DFT results

## InP (F-43m) with Sn on 6.25% of the P sites (1.2×10²¹ cm⁻³), periodic array of neutral dopants, at the undoped r2SCAN+rVV10 lattice, no spin-orbit coupling
HSE06 on r2SCAN geometries results
remark: not checked against measurements; its carriers are neither clearly free nor bound; the valence band edge is ill-defined
calculated band centre of the Sn p gap band above the VBM: 0.09 eV
calculated Sn-p impurity band bottom relative to E_V: 0.04 eV
calculated top of the tin p in-gap level with respect to the valence-band top: 0.18 eV
Sn p gap-state occupancy: 78 %
Sn-projected weight of the Sn p-derived gap state: 25 %